Calculated properties

Au4Ag (I4/mmm, #139), Mg-on-Ag substitution, 1 in 5
functional: HSE
electronic density of states near the Fermi level (within about 0.4 eV): 0.219 states/eV per atom

MgY4Rh5 (P4/mmm, #123)
functional: r2SCAN+SOC
electronic density of states near the Fermi level (within about 0.4 eV): 0.402 states/eV per atom

SrPd4In (F-43m), Cu substituting for Pd, 1 in 16
functional: LDA
electronic density of states near the Fermi level (within about 0.4 eV): 0.424 states/eV per atom

copper thiophosphate (P-43m, #215), neutral P-site vacancy, 32-atom cell
functional: HSE
electronic density of states near the Fermi level (within about 0.4 eV): 0.450 states/eV per atom

Zr2Ti2Cr3N7 (R3m, #160), C-on-N substitution (site 1 of 7), 14.3% C
functional: optB88-vdW
electronic density of states near the Fermi level (within about 0.4 eV): 0.417 states/eV per atom
spin polarization near the Fermi level: 14.16 %
net spin magnetisation per cell: 6.787 Bohr magnetons
highest spin moment of any atom: 2.487 Bohr magnetons

RuRh4Al5 (P4/mmm, #123)
functional: r2SCAN+D3(BJ)-ATM
electronic density of states near the Fermi level (within about 0.4 eV): 0.244 states/eV per atom

RuIr5 (Cmmm, #65), neutral Ru-site vacancy, 36-atom cell
functional: r2SCAN+SOC
electronic density of states near the Fermi level (within about 0.4 eV): 0.906 states/eV per atom

1T-palladium ditelluride, Ir-on-Pd substitution, 16.7% Ir
functional: GGA-PBEsol
electronic density of states near the Fermi level (within about 0.4 eV): 0.441 states/eV per atom